Computed values

formula, symmetry, case, method, result
VNbSi, P3m1, -, PBEsol, c-axis resistivity–mean free path product 11.13 10⁻¹⁶ Ω m²
WRuN, P4/nmm, -, r2SCAN, c-axis resistivity–mean free path product 18.00 10⁻¹⁶ Ω m²
HfZr2CN2, P-3m1, on the lattice of HfNb2CN2, PBEsol, c-axis resistivity–mean free path product 9.116 10⁻¹⁶ Ω m²
hcp zinc metal, -, "+2.4% biaxial strain parallel to (0001), zero out-of-plane strain", PBEsol+D3(BJ), c-axis resistivity–mean free path product 6.377 10⁻¹⁶ Ω m²; energy difference ΔE with respect to the unstrained lattice 10.85 meV atom⁻¹; mean biaxial stress (tension positive) 5.458 GPa
δ-Al3Ni2, P-3m1, at 6 GPa, PBEsol, c-axis resistivity–mean free path product 18.17 10⁻¹⁶ Ω m²
L10 NiCu, P4/mmm, -, PBE, c-axis resistivity–mean free path product 9.319 10⁻¹⁶ Ω m²
RuO2, P42/mnm, -, PBEsol, c-axis resistivity–mean free path product 10.81 10⁻¹⁶ Ω m²
WNbC, P4/nmm, -, r2SCAN, c-axis resistivity–mean free path product 7.589 10⁻¹⁶ Ω m²
D022 Ga3Ta, -, -, PBEsol, c-axis resistivity–mean free path product 31.63 10⁻¹⁶ Ω m²
CaIrSi3, I4mm, -, PBEsol, c-axis resistivity–mean free path product 12.95 10⁻¹⁶ Ω m²
hcp lanthanum metal, -, -, PBEsol, c-axis resistivity–mean free path product 7.333 10⁻¹⁶ Ω m²
AuLi, P63/mmc, -, PBEsol, c-axis resistivity–mean free path product 7.811 10⁻¹⁶ Ω m²
Ni2CaP2, I4/mmm, lattice fixed to that of YNi2P2, r2SCAN, c-axis resistivity–mean free path product 9.970 10⁻¹⁶ Ω m²
VWC, I-4m2, -, r2SCAN, c-axis resistivity–mean free path product 31.28 10⁻¹⁶ Ω m²
alpha-tungsten monocarbide, -, under an applied pressure of 7.5 GPa, r2SCAN, c-axis resistivity–mean free path product 30.70 10⁻¹⁶ Ω m²
PtCaO2, R-3m, -, PBEsol, c-axis resistivity–mean free path product 6.947 10⁻¹⁶ Ω m²